Computed values

At the HSE06 hybrid DFT level, the (11-20) surface plane of trigonal CdGeTeO<sub>6</sub> (P312, No. 149) (7.6-Å-thick slab) shows an ionization potential (IP) of 8.4 eV.

At the HSE06 hybrid DFT level, the (110) surface plane of monoclinic Bi<sub>3</sub>CuO<sub>6</sub> (P2/m, No. 10) (12.6-Å-thick slab) shows a mean NN distance of 2.010 Å, a height difference between the highest and lowest nuclei in the film of 10.77 Å and a minimum interatomic distance of 1.799 Å.

According to r2SCAN+D3(BJ), rhombohedral MgI<sub>2</sub> (R-3m, No. 166) has a harmonic mean of the directional hole effective masses of 0.739 m_e.

According to HSE06 hybrid DFT, the (100) surface plane of MoCuO<sub>4</sub>-III (4.6-Å-thick slab) (remark: not the ground state) has an ionization potential (IP) of 6.2 eV.